Task: estimate the TASK result for a single oxygen vacancy near the interface between (100)-oriented orthorhombic Hf$_{0.5}$Zr$_{0.5}$O$_{2}$ and the amorphous SiO$_{2}$ beneath it (site 4.5 Å inside orthorhombic Hf$_{0.5}$Zr$_{0.5}$O$_{2}$, counted from interface 2, coordinated to 1 Hf and 2 Zr) (remark: one site in one model; shallow levels aren't counted).
Answer: stable charge state (E$_{F}$ at VBM of orthorhombic Hf$_{0.5}$Zr$_{0.5}$O$_{2}$) 2 e and preferred charge state with E$_{F}$ at the bottom of the conduction band of orthorhombic Hf$_{0.5}$Zr$_{0.5}$O$_{2}$ -2 e